First-principles data

- Nb6Sn2As in P-62m, No. 189: HSE06 hybrid DFT calculated energy gap 0.0 eV
- Cu6Hf2TiAs6 in P-31m, No. 162: SOGGA11 calculated energy gap 0.0 eV
- Hf3TaS2Te5Se in Pm, No. 6, +3% (010) biaxial strain, out-of-plane dimension fixed: MS-B86bl calculated energy gap 0.0 eV
- InAl5N5Sb in P3m1, No. 156: HSE12s calculated energy gap 0.0 eV
- HfV2N in Cmmm, No. 65, lattice fixed to that of HfTi2N: DFT-LDA calculated energy gap 0.0 eV
- RhCo3Ni2Pt6 in I4/mmm, No. 139: HSE06 hybrid DFT calculated energy gap 0.0 eV
- LiAlO2 in Aem2: MS1 calculated energy gap 4.2 eV
- BaYCo4P4 in P4/mmm, No. 123, 3 GPa: HSE06 hybrid DFT calculated energy gap 0.0 eV
- In7Te10 in R32, at 3 GPa: CAM-B3LYP calculated energy gap 4.2 eV
- CsMnSb in P4/nmm, No. 129, lattice fixed to that of RbMnSb: DFT-LDA calculated energy gap 0.4 eV
- ordered Sn0.5Ge0.5Se in P2_1/m, No. 11: DFT-LDA calculated energy gap 0.5 eV
- ZrVS3Se in Pm, No. 6, -0.75% uniaxial strain parallel to [010]: vdW-DF calculated energy gap 0.0 eV